DFT results

[DFT (PBEsol)] InAg3La3 in P-1, point defect La_i⁰, 28-atom cell: density of states within about 0.4 eV of the Fermi level = 0.980 states/eV per atom
[hybrid DFT (HSE06)] Au2Ag3, (100) film, about 10 Å thick, with Cu for the outermost Ag: calculated band gap = 0.00 eV
[hybrid DFT (HSE06)] AlFeF6 in R-3, point defect Fe_Al⁰, 32-atom cell, from the pure elements (remark: doubtful): defect formation energy = 4.46 eV
[r²SCAN+rVV10+SOC] In3AlAs4 in Amm2, Ga substituting for In (site 1 of 2), 1 in 12 (remark: doubtful: it includes the strain energy of another functional's geometry): substitution energy = -0.08 eV